{"formula": "CaFeO2Cl", "sg": "#12", "case": "(100) face, 18.7 Å slab", "xc": "SevenNet-0 (machine-learned potential)", "remark": "not the ground state", "surface energy [J/m²]": 0.70}